Simulation summary

* amorphous Ge24Se46S30: r2SCAN with HSE06's shift (remark: a learned potential made the glass; this method failed a lab check: Tauc gap, between like materials) calculated Tauc gap energy ET 1.97 eV
* melt-quenched amorphous Si–O–N (35 at.% Si, 55.3 at.% O and 9.8 at.% N): r2SCAN with HSE06's shift (remark: a learned potential made the glass) calculated Tauc gap energy ET 6.74 eV, n (λ = 633 nm) 1.566
* melt-quenched amorphous Si–Mg–O (26.2 at.% Si, 10.7 at.% Mg and 63.1 at.% O): r2SCAN with HSE06's shift (remark: a learned potential made the glass) calculated Tauc gap energy ET 6.35 eV, n (λ = 633 nm) 1.537
* melt-quenched amorphous La–Ti–Zr–Si–O (20.2 at.% La, 11 at.% Ti, 3.7 at.% Zr, 1.8 at.% Si and 63.3 at.% O): r2SCAN with HSE06's shift (remark: a learned potential made the glass) calculated Tauc gap energy ET 4.64 eV, n (λ = 633 nm) 2.098
* melt-quenched amorphous GeSbTe (atomic ratio Ge:Sb:Te = 32:27:41): r2SCAN with HSE06's shift (remark: a learned potential made the glass; this method failed a lab check: Tauc gap, between like materials) calculated Tauc gap energy ET 0.408 eV
* melt-quenched amorphous Al–B–O–N (24.6 at.% Al, 18.5 at.% B, 41.6 at.% O and 15.4 at.% N): r2SCAN with HSE06's shift (remark: a learned potential made the glass) calculated Tauc gap energy ET 5.23 eV, n (λ = 633 nm) 1.728
* melt-quenched amorphous GaSbSe (atomic ratio Ga:Sb:Se = 17:23:60): r2SCAN with HSE06's shift (remark: a learned potential made the glass; this method failed a lab check: Tauc gap, between like materials) calculated Tauc gap energy ET 1.56 eV
* melt-quenched amorphous Ta–La–Si–O (22.6 at.% Ta, 5.8 at.% La, 2.1 at.% Si and 69.5 at.% O): r2SCAN with HSE06's shift (remark: a learned potential made the glass) calculated Tauc gap energy ET 4.75 eV, n (λ = 633 nm) 2.080
* melt-quenched amorphous Si–Li–O (31.2 at.% Si, 4.3 at.% Li and 64.5 at.% O): r2SCAN with HSE06's shift (remark: a learned potential made the glass) calculated Tauc gap energy ET 7.45 eV, n (λ = 633 nm) 1.492
* melt-quenched amorphous Al–Si–O (22.6 at.% Al, 14.5 at.% Si and 62.9 at.% O): r2SCAN with HSE06's shift (remark: a learned potential made the glass) calculated Tauc gap energy ET 6.06 eV, n (λ = 633 nm) 1.575
* amorphous Ti50La26Ge24 oxide: r2SCAN with HSE06's shift (remark: a learned potential made the glass) calculated Tauc gap energy ET 4.38 eV, n (λ = 633 nm) 2.094
* melt-quenched amorphous Hf–Si–Al–O–N (14.9 at.% Hf, 11.6 at.% Si, 10.8 at.% Al, 49.5 at.% O and 13.2 at.% N): r2SCAN with HSE06's shift (remark: a learned potential made the glass) calculated Tauc gap energy ET 4.40 eV, n (λ = 633 nm) 1.931
* melt-quenched amorphous Al–Si–B–O–N (23.2 at.% Al, 10 at.% Si, 5.4 at.% B, 58.3 at.% O and 3.1 at.% N): r2SCAN with HSE06's shift (remark: a learned potential made the glass) calculated Tauc gap energy ET 5.79 eV, n (λ = 633 nm) 1.602
* melt-quenched amorphous GeSe (atomic ratio Ge:Se = 19:81): r2SCAN with HSE06's shift (remark: a learned potential made the glass; this method failed a lab check: Tauc gap, between like materials) calculated Tauc gap energy ET 1.74 eV
* melt-quenched amorphous Al–Si–Zr–Mg–O (20.6 at.% Al, 8 at.% Si, 5.3 at.% Zr, 4.2 at.% Mg and 61.8 at.% O): r2SCAN with HSE06's shift (remark: a learned potential made the glass) calculated Tauc gap energy ET 5.62 eV, n (λ = 633 nm) 1.716
* melt-quenched amorphous Si–Ta–Hf–O (14.6 at.% Si, 9.8 at.% Ta, 7.3 at.% Hf and 68.3 at.% O): r2SCAN with HSE06's shift (remark: a learned potential made the glass) calculated Tauc gap energy ET 5.18 eV, n (λ = 633 nm) 1.794
* amorphous Ti90Si10 oxide: r2SCAN with HSE06's shift (remark: a learned potential made the glass) calculated Tauc gap energy ET 4.05 eV, n (λ = 633 nm) 2.349
* melt-quenched amorphous Al–Si–Ca–O–N (26.3 at.% Al, 9.8 at.% Si, 4.9 at.% Ca, 49 at.% O and 10 at.% N): r2SCAN with HSE06's shift (remark: a learned potential made the glass) calculated Tauc gap energy ET 5.04 eV, n (λ = 633 nm) 1.718
* melt-quenched amorphous Zr–Ti–Ta–O (13.5 at.% Zr, 11.2 at.% Ti, 7.4 at.% Ta and 67.9 at.% O): r2SCAN with HSE06's shift (remark: a learned potential made the glass) calculated Tauc gap energy ET 4.25 eV, n (λ = 633 nm) 2.232
* melt-quenched amorphous La–Y–Zr–Sr–O (11.9 at.% La, 11.1 at.% Y, 9.1 at.% Zr, 7.5 at.% Sr and 60.3 at.% O): r2SCAN with HSE06's shift (remark: a learned potential made the glass) calculated Tauc gap energy ET 5.12 eV, n (λ = 633 nm) 2.015
* melt-quenched amorphous Hf–Zr–Y–O–N (15.6 at.% Hf, 12.4 at.% Zr, 7.4 at.% Y, 59.4 at.% O and 5.2 at.% N): r2SCAN with HSE06's shift (remark: a learned potential made the glass) calculated Tauc gap energy ET 4.03 eV, n (λ = 633 nm) 2.165
* melt-quenched amorphous Ta–Ba–Si–Zr–O (12.3 at.% Ta, 8.5 at.% Ba, 8.2 at.% Si, 5.1 at.% Zr and 65.9 at.% O): r2SCAN with HSE06's shift (remark: a learned potential made the glass) calculated Tauc gap energy ET 5.08 eV, n (λ = 633 nm) 1.887
* melt-quenched amorphous Ti–Ta–Nb–O (19.1 at.% Ti, 10.3 at.% Ta, 1.9 at.% Nb and 68.7 at.% O): r2SCAN with HSE06's shift (remark: a learned potential made the glass) calculated Tauc gap energy ET 4.15 eV, n (λ = 633 nm) 2.284
* melt-quenched amorphous Al–P–O (25.4 at.% Al, 10.4 at.% P and 64.2 at.% O): r2SCAN with HSE06's shift (remark: a learned potential made the glass) calculated Tauc gap energy ET 6.41 eV, n (λ = 633 nm) 1.595